compound; symmetry; method; unscreened plasma energy of free electrons [eV]; least unscreened plasma energy over polarisations [eV]; lowest plasmon [eV]; plasmonic quality −ε1/ε2 at 633 nm; sunlight absorbed by an opaque piece [%]; daylight through a 10 nm film [%]
GaCuPt; C2/m, no. 12; r²SCAN; 6.36; 5.76; 16.62; 0.80; 33; 35